Computed values

Calculations on BaSrCd$_2$O$_2$S$_2$ (P3m1) with LC-ωPBE yield a calculated lowest direct bandgap of 8.021 eV.